{"formula": "Cd2Mg3ZnSe6", "sg": "#1", "xc": "DFT-HSE06", "calculated band gap [eV]": 2.6}
{"formula": "Sr2AuAs", "sg": "#225", "case": "using the Ba2AuAs cell parameters", "xc": "DFT-HSE06", "calculated band gap [eV]": 0.8}
{"formula": "SrLaCo", "sg": "Cmcm", "xc": "DFT-HSE06", "calculated band gap [eV]": 0.0}
{"formula": "CsRbCaCl4", "sg": "I4mm", "xc": "DFT-PBEsol", "calculated band gap [eV]": 5.0}
{"formula": "TaCo2Cu", "sg": "P4/mmm", "xc": "DFT-HSE06", "calculated band gap [eV]": 0.0}
{"formula": "Sc2AsSe", "sg": "#59", "xc": "DFT-PBEsol", "calculated band gap [eV]": 0.0}
{"formula": "Ca2PtO4", "sg": "#74", "xc": "DFT-HSE06", "calculated band gap [eV]": 2.7}
{"formula": "Sn3TeSe8", "sg": "#166", "case": "[11-20], [0001] shear strain component = +0.75%", "xc": "BEEF-vdW", "calculated band gap [eV]": 0.2}